crystal; system; method; remark; length of the new Mo-H bond in the product [Å]
a-HfO₂ (6.7 OH/nm²) after dissociative adsorption of MoCl₅ into MoCl₄* and Cl*; reaction MoCl4* + H2 → MoHCl3* + HCl, 1.19 nm² supercell; r2SCAN+rVV10; one patch of a glass that a learned potential made; 1.69